Calculated properties

| Compound | System | Theory | Remark | Result |
|---|---|---|---|---|
| elementary step CH₃NC(CH₃)NCH₂* + O* → CH₃NC(CH₃)NCH* + OH* on Ru(0001) | - | harmonic transition-state theory on optB88-vdW//rev-vdW-DF2 | the same calculation in rev-vdW-DF2 missed its lab check on barriers | log10 of the site-normalized forward rate constant in s⁻¹ at unit coverages, 200 °C -2.4; log10 of the site-normalized forward rate constant in s⁻¹ at unit coverages, 300 °C 0.4; log10 of the site-normalized forward rate constant in s⁻¹ at unit coverages, 400 °C 2.4; log10 of the site-normalized backward rate constant in s⁻¹ at unit coverages, 300 °C 4.9 |
| MoO(OH)(ads) → MoO₂(ads) + H(ads) on tetragonal MoSi₂(110) (Mo/Si termination) | - | harmonic transition-state theory on optB88-vdW//rev-vdW-DF2 | the same calculation in rev-vdW-DF2 missed its lab check on barriers | log10(k_1/s⁻¹), forward step, T = 200 °C 3.9; log10(k_1/s⁻¹), forward step, T = 300 °C 5.4; log10(k_1/s⁻¹), forward step, T = 400 °C 6.4; log10 of the site-normalized backward rate constant in s⁻¹ at unit coverages, 300 °C 3.0 |
| reaction Ni(CH2CHCH2)(Cp)* + H* → Ni(CH2CHCH2)* + CpH* on Al/Ni-terminated NiAl(110) | - | harmonic transition-state theory on optB88-vdW//rev-vdW-DF2 | the same calculation in rev-vdW-DF2 missed its lab check on barriers; the path may rise further; only an estimate, as no saddle converged | log10 of the site-normalized forward rate constant in s⁻¹ at unit coverages, 200 °C -6.7; log10 of the site-normalized forward rate constant in s⁻¹ at unit coverages, 300 °C -3.4; log10 of the site-normalized forward rate constant in s⁻¹ at unit coverages, 400 °C -1.1; log10 of the site-normalized backward rate constant in s⁻¹ at unit coverages, 300 °C -5.9 |
| loss of one I atom from adsorbed NbI₄ to the surface, forming NbI₃* and I*, on Si-terminated NbSi₂(101̄2) | - | harmonic transition-state theory on RPBE//rev-vdW-DF2 | the surface itself rearranges | log10(k_1/s⁻¹), forward step, T = 200 °C 10.4; log10(k_1/s⁻¹), forward step, T = 300 °C 10.8; log10(k_1/s⁻¹), forward step, T = 400 °C 11.1; log10 of the site-normalized backward rate constant in s⁻¹ at unit coverages, 300 °C 5.1 |
| cleavage of Ir(CH₂CHCH)(CO)₃* into Ir(CO)₃* and CH₂CHCH* on IrSi(011) terminated by Si (axis convention b < a < c) | - | harmonic transition-state theory on r²SCAN+rVV10//rev-vdW-DF2 | the same calculation in rev-vdW-DF2 missed its lab check on barriers; a lower path, on which other bonds change too, may exist | log10(k_1/s⁻¹), forward step, T = 200 °C 5.9; log10(k_1/s⁻¹), forward step, T = 300 °C 6.9; log10(k_1/s⁻¹), forward step, T = 400 °C 7.6; log10 of the site-normalized backward rate constant in s⁻¹ at unit coverages, 300 °C -5.8 |
| reaction Al(CH3)2(Cp)* → Al(CH3)(Cp)* + CH3* on Al-terminated γ-TiAl(110) | - | harmonic transition-state theory on r²SCAN+rVV10//rev-vdW-DF2 | the same calculation in rev-vdW-DF2 missed its lab check on barriers; the saddle has no imaginary mode on a rigid slab; the slab's lower magnetic state isn't used | log10(k_1/s⁻¹), forward step, T = 200 °C 12.2; log10(k_1/s⁻¹), forward step, T = 300 °C 12.3; log10(k_1/s⁻¹), forward step, T = 400 °C 12.3; log10 of the site-normalized backward rate constant in s⁻¹ at unit coverages, 300 °C 10.9; log10 of the fraction of gas-phase collisions with the surface that lead to reaction at 300 °C 0.0 |
| scission of surface-bound CH₂C(O)CHC(CH₂)O into surface-bound CH₂C(CH)O and CH₂CO on Ni(111) | - | harmonic transition-state theory on optB88-vdW//rev-vdW-DF2 | the same calculation in rev-vdW-DF2 missed its lab check on barriers | log10(k_1/s⁻¹), forward step, T = 200 °C 1.5; log10(k_1/s⁻¹), forward step, T = 300 °C 3.7; log10(k_1/s⁻¹), forward step, T = 400 °C 5.2; log10 of the site-normalized backward rate constant in s⁻¹ at unit coverages, 300 °C 10.0 |
| reaction of adsorbed MoO(NH)(OH) with adsorbed H to produce adsorbed MoO(NH) and H₂O on the Mo/N-terminated (001) surface of β-Mo₂N | - | harmonic transition-state theory on r²SCAN+rVV10//rev-vdW-DF2 | the same calculation in rev-vdW-DF2 missed its lab check on barriers | log10 of the site-normalized forward rate constant in s⁻¹ at unit coverages, 200 °C -0.6; log10 of the site-normalized forward rate constant in s⁻¹ at unit coverages, 300 °C 1.9; log10 of the site-normalized forward rate constant in s⁻¹ at unit coverages, 400 °C 3.6; log10 of the site-normalized backward rate constant in s⁻¹ at unit coverages, 300 °C 7.8 |
| bond scission of adsorbed CCHCHCCHC that gives CCHCHC* and CHC* on Si-terminated C54-type TiSi₂(111) | - | harmonic transition-state theory on rev-vdW-DF2 | this method missed its lab check on barriers; the surface itself rearranges | log10(k_1/s⁻¹), forward step, T = 200 °C -6.3; log10(k_1/s⁻¹), forward step, T = 300 °C -2.8; log10(k_1/s⁻¹), forward step, T = 400 °C -0.3; log10 of the site-normalized backward rate constant in s⁻¹ at unit coverages, 300 °C 2.8 |
| ligand detachment step from RhO(hfac)* to RhO* + hfac* at the Rh(211) surface | hfac: hexafluoroacetylacetonate | harmonic transition-state theory on optB88-vdW//rev-vdW-DF2 | the same calculation in rev-vdW-DF2 missed its lab check on barriers; the barrier may be too low, as DFT didn't follow the whole path; the saddle is mainly another motion than the bond's breaking | log10(k_1/s⁻¹), forward step, T = 200 °C 6.9; log10(k_1/s⁻¹), forward step, T = 300 °C 8.1; log10(k_1/s⁻¹), forward step, T = 400 °C 8.9; log10 of the site-normalized backward rate constant in s⁻¹ at unit coverages, 300 °C 7.4 |
| surface reaction CH₂CCCCH₂_ads → CH₂CCCCH_ads + H_ads on CoSi₂(110), Co/Si termination | - | harmonic transition-state theory on rev-vdW-DF2 | this method missed its lab check on barriers | log10(k_1/s⁻¹), forward step, T = 200 °C 7.4; log10(k_1/s⁻¹), forward step, T = 300 °C 8.4; log10(k_1/s⁻¹), forward step, T = 400 °C 9.0; log10 of the site-normalized backward rate constant in s⁻¹ at unit coverages, 300 °C 9.4; log10 of the fraction of gas-phase collisions with the surface that lead to reaction at 300 °C 0.0 |
| the reaction Ta(NH3)Cl5* → Ta(HCl)(NH2)Cl4* on N-terminated ε-TaN(10-11) | - | harmonic transition-state theory on RPBE//rev-vdW-DF2 | only an estimate, as no saddle converged | log10(k_1/s⁻¹), forward step, T = 200 °C -7.0; log10(k_1/s⁻¹), forward step, T = 300 °C -3.1; log10(k_1/s⁻¹), forward step, T = 400 °C -0.6; log10 of the reverse rate constant in s⁻¹ at 300 °C 13.1 |
| elementary step *N₂H₄ → *NH₂NH + *H on Ir(111) in the presence of 1.9 adsorbed MeCp per nm² | 1.61 nm² surface supercell | harmonic transition-state theory on r²SCAN+rVV10//rev-vdW-DF2 | the same calculation in rev-vdW-DF2 missed its lab check on clean surfaces' barriers | log10(k_1/s⁻¹), forward step, T = 200 °C 5.7; log10(k_1/s⁻¹), forward step, T = 300 °C 6.8; log10(k_1/s⁻¹), forward step, T = 400 °C 7.5; log10 of the site-normalized backward rate constant in s⁻¹ at unit coverages, 300 °C 4.1 |
| CCCHCHO* → CCCHCO* + H* on Cu(111) | - | harmonic transition-state theory on optB88-vdW//rev-vdW-DF2 | the same calculation in rev-vdW-DF2 missed its lab check on barriers | log10(k_1/s⁻¹), forward step, T = 200 °C 2.7; log10(k_1/s⁻¹), forward step, T = 300 °C 4.7; log10(k_1/s⁻¹), forward step, T = 400 °C 6.0; log10 of the site-normalized backward rate constant in s⁻¹ at unit coverages, 300 °C 11.8 |
| step Al(Me-amd)I2_ads → Al(Me-amd)I_ads + I_ads over Al/Sc-terminated Al₃Sc(111) | Me-amd: N,N'-dimethylacetamidinate | harmonic transition-state theory on RPBE//rev-vdW-DF2 | an adsorbate has partly split | log10(k_1/s⁻¹), forward step, T = 200 °C 11.6; log10(k_1/s⁻¹), forward step, T = 300 °C 11.7; log10(k_1/s⁻¹), forward step, T = 400 °C 11.8 |
| loss of one H atom from adsorbed SiH₂Cl to the surface, forming SiHCl* and H*, on Si-terminated Mo₃Si(110) | - | harmonic transition-state theory on r²SCAN+rVV10//rev-vdW-DF2 | the same calculation in rev-vdW-DF2 missed its lab check on barriers | log10(k_1/s⁻¹), forward step, T = 200 °C 13.0; log10(k_1/s⁻¹), forward step, T = 300 °C 13.1; log10(k_1/s⁻¹), forward step, T = 400 °C 13.1; log10 of the site-normalized backward rate constant in s⁻¹ at unit coverages, 300 °C 13.1 |
| reaction Al(EtCp)Cl* → AlCl* + (EtCp)* on Al/Co-terminated CoAl(110) | - | harmonic transition-state theory on optB88-vdW//rev-vdW-DF2 | the same calculation in rev-vdW-DF2 missed its lab check on barriers | log10(k_1/s⁻¹), forward step, T = 200 °C 8.2; log10(k_1/s⁻¹), forward step, T = 300 °C 9.1; log10(k_1/s⁻¹), forward step, T = 400 °C 9.7; log10 of the site-normalized backward rate constant in s⁻¹ at unit coverages, 300 °C 8.5 |
| the reaction Mo(cyclo[CCHCHCHCH])* → Mo* + cyclo[CCHCHCHCH]* on Mo(321) | - | harmonic transition-state theory on rev-vdW-DF2 | this method missed its lab check on barriers | log10(k_1/s⁻¹), forward step, T = 200 °C 6.5; log10(k_1/s⁻¹), forward step, T = 300 °C 7.6; log10(k_1/s⁻¹), forward step, T = 400 °C 8.4; log10 of the site-normalized backward rate constant in s⁻¹ at unit coverages, 300 °C 9.0 |
| CH₃N* dissociation to CH₃* + N* over the Ru/Si-terminated CsCl-type RuSi(110) slab | - | harmonic transition-state theory on rev-vdW-DF2 | this method missed its lab check on barriers | log10(k_1/s⁻¹), forward step, T = 200 °C -5.9; log10(k_1/s⁻¹), forward step, T = 300 °C -2.5; log10(k_1/s⁻¹), forward step, T = 400 °C -0.1; log10 of the site-normalized backward rate constant in s⁻¹ at unit coverages, 300 °C 2.6 |
| reaction Ti(N(CH3)2)2Cl* → Ti(N(CH3)2)2* + Cl* on Al-terminated Al3Ti(110) | - | harmonic transition-state theory on optB88-vdW//rev-vdW-DF2 | the same calculation in rev-vdW-DF2 missed its lab check on barriers | log10(k_1/s⁻¹), forward step, T = 200 °C 8.0; log10(k_1/s⁻¹), forward step, T = 300 °C 8.8; log10(k_1/s⁻¹), forward step, T = 400 °C 9.5; log10 of the site-normalized backward rate constant in s⁻¹ at unit coverages, 300 °C 11.8 |
| decomposition of surface-bound Ta(CH₃)₂Cl to surface-bound Ta(CH₃)Cl and CH₃ on silicon-terminated TaSi₂(101̄2) | - | harmonic transition-state theory on rev-vdW-DF2 | this method missed its lab check on barriers; the surface itself rearranges | log10(k_1/s⁻¹), forward step, T = 200 °C 7.2; log10(k_1/s⁻¹), forward step, T = 300 °C 8.2; log10(k_1/s⁻¹), forward step, T = 400 °C 8.9 |
| Al(N(CH₃)₂)3I* → Al(N(CH₃)₂)3* + I* on the Al-terminated θ-CuAl₂(001) surface | - | harmonic transition-state theory on rev-vdW-DF2 | this method missed its lab check on barriers | log10(k_1/s⁻¹), forward step, T = 200 °C 4.9; log10(k_1/s⁻¹), forward step, T = 300 °C 6.4; log10(k_1/s⁻¹), forward step, T = 400 °C 7.5; log10 of the site-normalized backward rate constant in s⁻¹ at unit coverages, 300 °C 5.4 |
| reaction Hf(N(CH3)2)3N* → Hf(N(CH3)2)2N* + N(CH3)2* on Hf/N-terminated HfN(100) | - | harmonic transition-state theory on optB88-vdW//rev-vdW-DF2 | the same calculation in rev-vdW-DF2 missed its lab check on barriers; the program warned about an electronic state | log10(k_1/s⁻¹), forward step, T = 200 °C 1.2; log10(k_1/s⁻¹), forward step, T = 300 °C 3.3; log10(k_1/s⁻¹), forward step, T = 400 °C 4.8; log10 of the site-normalized backward rate constant in s⁻¹ at unit coverages, 300 °C 4.2 |
| the reaction PH2* → PH* + H* on Co(0001) | - | harmonic transition-state theory on RPBE//rev-vdW-DF2 | the saddle is mainly another motion than the bond's breaking | log10(k_1/s⁻¹), forward step, T = 200 °C 11.3; log10(k_1/s⁻¹), forward step, T = 300 °C 11.6; log10(k_1/s⁻¹), forward step, T = 400 °C 11.8; log10 of the site-normalized backward rate constant in s⁻¹ at unit coverages, 300 °C 8.2 |
| surface reaction Ni(CH₂CHCH₂)_ads → Ni(CH₂CHCH)_ads + H_ads on NiSi(111), Ni/Si termination | - | harmonic transition-state theory on r²SCAN+rVV10//rev-vdW-DF2 | the same calculation in rev-vdW-DF2 missed its lab check on barriers; the barrier may be too low, as DFT didn't follow the whole path | log10(k_1/s⁻¹), forward step, T = 200 °C 1.5; log10(k_1/s⁻¹), forward step, T = 300 °C 3.5; log10(k_1/s⁻¹), forward step, T = 400 °C 4.9; log10 of the site-normalized backward rate constant in s⁻¹ at unit coverages, 300 °C 0.4 |
| formation of SiH₃SiH₂SiH₂* and HCl* from Si₃H₈* and Cl* on the Si-terminated (011) facet of PtSi (unit cell with b < a < c) | - | harmonic transition-state theory on rev-vdW-DF2 | this method missed its lab check on barriers | log10 of the site-normalized forward rate constant in s⁻¹ at unit coverages, 200 °C -1.0; log10 of the site-normalized forward rate constant in s⁻¹ at unit coverages, 300 °C 1.2; log10 of the site-normalized forward rate constant in s⁻¹ at unit coverages, 400 °C 2.8; log10 of the site-normalized backward rate constant in s⁻¹ at unit coverages, 300 °C 5.6 |
| CH₃NCH₂(ads) → CH₂NCH₂(ads) + H(ads) on Si-terminated tetragonal WSi₂(112) | - | harmonic transition-state theory on RPBE//rev-vdW-DF2 | the surface itself rearranges | log10(k_1/s⁻¹), forward step, T = 200 °C 6.9; log10(k_1/s⁻¹), forward step, T = 300 °C 7.9; log10(k_1/s⁻¹), forward step, T = 400 °C 8.6 |
| splitting of surface-bound SiIN(C(CH₃)(NCH(CH₃)₂))(CH(CH₃)₂) into surface-bound SiI and N,N'-diisopropylacetamidinate fragments on the Si-terminated (111) face of NiSi₂ | iPr-amd: N,N'-diisopropylacetamidinate | harmonic transition-state theory on RPBE//rev-vdW-DF2 | the surface itself rearranges; a lower path, on which other bonds change too, may exist | log10(k_1/s⁻¹), forward step, T = 200 °C 3.6; log10(k_1/s⁻¹), forward step, T = 300 °C 5.3; log10(k_1/s⁻¹), forward step, T = 400 °C 6.5; log10 of the site-normalized backward rate constant in s⁻¹ at unit coverages, 300 °C 2.4 |